DFT results

With RPBE on rescaled r2SCAN geometries, we obtain for a free-standing 0.57 nm thick (001) film of TaP (space group I41md) (4 atomic layers, unlike faces with the top one Ta-terminated, with 9 F atoms/nm² adsorbed in an ordered layer on the top face) (remark: this method missed its lab check on elements' work functions) a work function (mean of the top and bottom faces) of 5.27 eV.